Simulation summary

Compound	Symmetry	System	Theory	Remark	Result
ScPtCuAu	#119	-	DFT-r2SCAN	-	electric field gradient V_zz at Pt 2.69 ×10²¹ V/m²; EFG asymmetry (Pt) 0.00
ZrAuSb2	#38	-	DFT-r2SCAN	-	modulus of the gold nuclear quadrupole coupling e²Qq/h 142 MHz; Au NQR frequency ν_NQR (highest line) 76.6 MHz
Sm3TlC	#221	-	DFT-HSE06	-	undoped thermopower S at 300 K with relaxation time inversely proportional to the DOS 9 μV K⁻¹; undoped thermopower S at 600 K with relaxation time inversely proportional to the DOS -7 μV K⁻¹; undoped thermopower S at 900 K with relaxation time inversely proportional to the DOS -26 μV K⁻¹
Cs3CaHg2F9	#164	-	DFT-r2SCAN	-	electric field gradient V_zz at Hg -0.123 ×10²¹ V/m²; EFG asymmetry (Hg) 0.00
Sc2MoCr	P4mm	-	r2SCAN + SOC	-	MCA constant 0.14 MJ/m³; magnetocrystalline energy 0.066 meV per magnetic atom
Pt3Cu4Au2	#12	Mössbauer hyperfine parameters of 197Au	DFT-r2SCAN	-	ΔE_Q(Au) 1.43 mm/s; electric field gradient V_zz at Au 13.4 ×10²¹ V/m²; EFG asymmetry (Au) 0.11
Y6UO12	R-3	-	GW (G0W0 from r2SCAN)	-	theoretical VBM–CBM gap 4.04 eV
FeRhIr2	#123	Mössbauer hyperfine parameters of 193Ir	DFT-r2SCAN	-	ΔE_Q(Ir) 0.76 mm/s; electric field gradient V_zz at Ir 4.95 ×10²¹ V/m²; EFG asymmetry (Ir) 0.00
WGe2	#62	positive charge carriers (holes)	HSE06 + SOC	-	S (300 K, doping 1e+20 cm⁻³) 7 μV K⁻¹
Ti2CrGe2	#127	-	DFT-r2SCAN	-	mean spins by Hirshfeld partitioning (Cr) 2.59 μB
LaHfIr2Al	I-4m2	193Ir Mössbauer spectrum	DFT-r2SCAN	-	ΔE_Q(Ir) -5.03 mm/s; electric field gradient V_zz at Ir -29.8 ×10²¹ V/m²; EFG asymmetry (Ir) 0.77
ScIrF6	R-3	-	DFT-r2SCAN	-	electric field gradient V_zz at Ir 0.72 ×10²¹ V/m²; EFG asymmetry (Ir) 0.00
ScZrAu	#63	Mössbauer hyperfine parameters of 197Au	DFT-r2SCAN	-	ΔE_Q(Au) 1.10 mm/s; electric field gradient V_zz at Au 10.3 ×10²¹ V/m²; EFG asymmetry (Au) 0.01
ZnGaAlF6	P312	-	DFT-r2SCAN	-	single-axis rms displacement u_rms (Zn, 298 K) 0.126 angstrom; single-axis rms displacement u_rms (Ga, 298 K) 0.193 angstrom; single-axis rms displacement u_rms (Al, 298 K) 0.117 angstrom; single-axis rms displacement u_rms (F, 298 K) 0.144 angstrom
Sr5Co3F19	#9	-	r2SCAN+U	-	average Sr Bader charge 1.75 e; average Co Bader charge 1.99 e; average F Bader charge -0.77 e
orthorhombic La(CO3)(OH)	#19	-	DFT-r2SCAN	-	single-axis rms displacement u_rms (La, 298 K) 0.079 angstrom; single-axis rms displacement u_rms (H, 298 K) 0.184 angstrom; single-axis rms displacement u_rms (C, 298 K) 0.086 angstrom; single-axis rms displacement u_rms (O, 298 K) 0.109 angstrom
MgRhPt2	#65	-	DFT-r2SCAN	-	electric field gradient V_zz at Pt 10.4 ×10²¹ V/m²; EFG asymmetry (Pt) 0.54
Ba2LaBiO6	#12	antisite Bi on the La sublattice (BiLa), in the growth that favours it most	r2SCAN with HSE06 band edges	further charges may be stable	ΔE_f(q = 0) with the Fermi energy at the VBM 0.05 eV
alpha-Si3N4	P31c	Nb on Si's site, site 6c at 0.08 0.51 0	r2SCAN with HSE06 band edges	-	ZPL (h⁺ capture at q = 0) 3.07 eV
ZnTiF6	R-3	Nb on Ti's site	r2SCAN with HSE06 band edges	further charges may be stable	transition level ε(+/0) measured down from the CBM 1.02 eV
GdZnSbO	#129	-	r2SCAN + SOC	-	μ_orb of Gd (spins ∥ c) 0.023 μB; orbital magnetic moment of gadolinium with spins along the a axis 0.021 μB
WMo2S6	#156	free carriers (electrons)	HSE06 + SOC	-	largest ratio of power factor to scattering time at 300 K with a thermopower of at least 100 μV/K in magnitude 14 ×10¹⁰ W/(m K² s)
PtSe	#131	-	GW (G0W0 from HSE06)	-	theoretical VBM–CBM gap 0.98 eV
amorphous TiO1.45N0.36/1L MoSe2 gate stack	-	-	r2SCAN with hybrid band edges	a learned potential made the glass; this method failed its lab check	conduction band discontinuity (barrier for electrons) 0.023 eV
Li4MnFeO6	C2	-	r2SCAN + SOC	-	μ_orb of Mn (spins ∥ b) -0.012 μB; μ_orb of Fe (spins ∥ b) 0.006 μB; Mn orbital moment for magnetization along [0.92 0 1] -0.013 μB; Fe orbital moment for magnetization along [0.92 0 1] 0.006 μB
Cs4AuI7	C2/m	197Au Mössbauer spectrum	r2SCAN+rVV10	-	ΔE_Q(Au) -2.95 mm/s; electric field gradient V_zz at Au -27.7 ×10²¹ V/m²; EFG asymmetry (Au) 0.16
SrFe(AsO4)2	#12	-	r2SCAN + SOC	-	MCA constant 0.034 MJ/m³; magnetocrystalline energy 0.034 meV per magnetic atom
kurgantaite (SrCaB5O9Cl·H2O)	-	at 300 K	DFT-r2SCAN	-	coherences' conductivity κ_C as a percentage of total lattice thermal conductivity 23
La5O2NS4	C2/m	O on S's site, site 4i at 0.34 0 0.76, in the growth that favours it most	r2SCAN with HSE06 band edges	further charges may be stable	defect formation energy at mid-gap 0.66 eV
KTP-type RbTiO(PO4)	-	Gd dopant on a Rb site (GdRb), site 4a at 0.12 0.78 0.25, in the growth that favours it most	r2SCAN with HSE06 band edges	further charges may be stable	defect formation energy at mid-gap -0.99 eV
Bi4Te3S3	#160	free carriers (electrons)	HSE06 + SOC	-	largest ratio of power factor to scattering time at 900 K with a thermopower of at least 100 μV/K in magnitude 4.6 ×10¹⁰ W/(m K² s)
Ba3Ir2O7	#139	-	DFT-r2SCAN	-	Ir spin moment magnitude (with SOC) 0.15 μB